Simulation summary

With r²SCAN+rVV10, we obtain for a freestanding (101)-oriented HfO$_{2}$ thin film 8 cation layers thick, cut from the ferroelectric orthorhombic Pca2_1 phase (polar axis c, at +1.5% biaxial strain, with 1 × (OH⁻ added on the positive face and H⁺ added on the negative face) per 37 Å² cell) (remark: not checked against measurements) an effective coordination number (ECoN) of cation layer 1 from the positive polar face of 5.7, an effective coordination number (ECoN) of cation layer 2 from the positive polar face of 6.3, an effective coordination number (ECoN) of cation layer 3 from the positive polar face of 6.9, an effective coordination number (ECoN) of cation layer 4 from the positive polar face of 6.8, an effective coordination number (ECoN) of cation layer 5 from the positive polar face of 6.8 and an effective coordination number (ECoN) of cation layer 6 from the positive polar face of 6.7.